Relaxed structures from a DFT study of CO adsorbed on bare GaSb(110)

They can include metastable forms and reference structures, such as a clean host or a free molecule. Learned potentials proposed many of the starting structures, and made any amorphous part.

A slab (CGa30OSb30), relaxed in r2SCAN+rVV10 with the first 24 atoms held:
62
Lattice="12.9496 0 0 0 12.209 0 0 0 26" pbc="T T F"
Sb 2.157 4.775 5.002
Sb 6.475 4.777 5
Sb 10.793 4.775 5.002
Sb 2.159 10.876 5
Sb 6.475 10.875 5.001
Sb 10.791 10.876 5
Ga 0 3.484 5.759
Ga 4.317 3.487 5.758
Ga 8.633 3.487 5.758
Ga 0 9.585 5.756
Ga 4.316 9.586 5.758
Ga 8.633 9.586 5.758
Sb 0 1.48 7.437
Sb 4.318 1.482 7.436
Sb 8.632 1.482 7.436
Ga 2.156 6.043 7.356
Ga 6.475 6.041 7.355
Ga 10.794 6.043 7.356
Sb 0 7.59 7.443
Sb 4.316 7.584 7.438
Sb 8.634 7.584 7.438
Ga 2.16 12.147 7.351
Ga 6.475 12.145 7.352
Ga 10.789 12.147 7.351
Ga 0.001 3.025 9.594
Ga 4.318 3.034 9.588
Ga 8.633 3.034 9.588
Sb 2.158 4.573 9.585
Sb 6.475 4.579 9.589
Sb 10.793 4.573 9.585
Ga 4.318 9.14 9.588
Ga 8.632 9.14 9.588
Ga 0 9.153 9.578
Sb 2.163 10.687 9.587
Sb 6.475 10.686 9.589
Sb 10.787 10.687 9.587
Sb 0 1.465 11.744
Sb 4.311 1.484 11.741
Sb 8.639 1.484 11.741
Sb 0.001 7.592 11.698
Sb 4.314 7.588 11.74
Sb 8.636 7.588 11.74
Ga 2.152 6.046 11.81
Ga 6.475 6.048 11.819
Ga 10.799 6.046 11.81
Ga 2.165 12.134 11.832
Ga 10.785 12.134 11.832
Ga 6.475 12.158 11.819
Ga 0.001 3.478 13.41
Ga 4.321 3.493 13.414
Ga 8.63 3.493 13.414
Ga 4.319 9.586 13.427
Ga 8.632 9.586 13.427
Ga 0.001 9.441 13.554
Sb 2.154 4.778 14.164
Sb 6.475 4.785 14.177
Sb 10.797 4.778 14.164
Sb 2.159 10.87 14.177
Sb 6.476 10.885 14.17
Sb 10.792 10.87 14.177
C 0.005 8.254 15.299
O 0.009 7.789 16.328
